Calculated properties

| Compound | Case | Method | Remark | Result |
|---|---|---|---|---|
| amorphous phase of In-Ga-Zn-O with 1:4:1 cation stoichiometry | O atom (bonded to 1 In and 2 Ga; 1.86 Å from the defect) at an O vacancy holding two H (charge +2; as one H on metal and a hydroxyl; the missing O was bonded to 1 In and 2 Ga; nearest metals Ga at 1.6 Å, Ga at 2.0 Å, In at 2.6 Å, Ga at 3.2 Å and Ga at 3.3 Å) | r2SCAN meta-GGA | such values missed their lab check; a learned potential made the glass | quadrupole coupling C_Q of ¹⁷O 4.96 MHz; field-gradient asymmetry η 0.13 |
| polar Pca2₁ HfO₂ containing Nd on 6.25% of cation sites together with compensating O-site vacancies on 1.56% of O sites | (001) film, biaxial strain ε = +2%, one quasi-random cation arrangement in a Hf₃₀Nd₂O₆₃ cell | DFT (PBEsol) | not checked against measurements | lattice constant a 5.359 Å; lattice constant b 5.142 Å; lattice constant c 5.021 Å |
| TiCl₄ over fluorinated c-Y₂O₃(111) (bixbyite, 3.1 F_br per nm²) | not dissociated, surface concentration 0.52E14 cm-2 | r2SCAN+rVV10 | partly dissociated, with a bond stretched by over 18%; a bond of the surface opens | shortest bond from adsorbate Cl to surface Y 2.73 Å; shortest bond from adsorbate Ti to surface O 1.78 Å; largest change in Ti-Cl bond length on adsorption 0.448 Å |
| Gd,Nb-codoped polar orthorhombic Hf₀.₅Zr₀.₅O₂ (Pca2₁) with 12.5% Gd and 12.5% Nb on the cation sites | unstressed, one Hf₁₂Zr₁₂Gd₄Nb₄O₆₄ SQS, +P to −P along the lowest unconstrained path located, 32 f.u. switched | r2SCAN+rVV10 | 4f levels left out | volume per cation site (at the transition state) 34.46 Å³; calculated band gap (at the transition state) 3.71 eV |
| bare TiN(100) | reaction Ru(dmbd)(CO)3 → Ru(dmbd)(CO)2* + CO* (Ru(dmbd)(CO)3 = tricarbonyl(2,3-dimethylbutadiene)ruthenium) at a full inhibitor layer of aniline (bound by aniline → C6H6N* + ½ H2; 4.5 per nm²), less one molecule per cell,, 1.78 nm² cell, gas at 10 Pa | transition-state theory on r2SCAN+rVV10 | not checked against measurements; with estimated vibrations | Arrhenius activation energy of the reaction from the adsorbed state (250 °C) 1.23 eV; log10 of the prefactor of the reaction from the adsorbed state in s⁻¹ (250 °C) 13.1; log10 of the rate constant of the reaction from the adsorbed state in s⁻¹ (250 °C) 1.2; log10 of the forward rate per site in s⁻¹, ignoring the reverse reaction (250 °C) -9.0 |
| the reactant complex of the gas-phase silylation Ta(CH3)3Cl2 + Si2H6 → Ta(SiH3)(CH3)3Cl + SiH3Cl | singlet | ωB97M-V//ωB97X-D3(BJ) | not checked against measurements | enthalpy at 298 K relative to the separated reactants -9.3 kJ/mol |
| amorphous InGaZnO₄ (a-InGaZnO₄) | O atom (bonded to 1 In, 1 Ga and 1 Zn; 3.58 Å from the defect) at interstitial H (charge +1; as a hydroxyl; nearest metals Zn at 2.5 Å, Zn at 2.5 Å, In at 2.6 Å, In at 2.8 Å and In at 3.1 Å) | r2SCAN meta-GGA | such values missed their lab check; a learned potential made the glass; includes a lasting rearrangement of the glass; the sign means little, as η is near 1 | quadrupole coupling C_Q of ¹⁷O 5.16 MHz; field-gradient asymmetry η 0.97 |
| gas-phase oxidative addition Rh(C2H4)Cp + CH4 → RhH(C2H4)(CH3)Cp | - | PW6B95-D3(BJ)//ωB97X-D3(BJ) | the same calculation in ωB97M-V missed its lab check on activation energies | activation enthalpy at 298 K (from separated reactants, singlet path) 8.1 kJ/mol |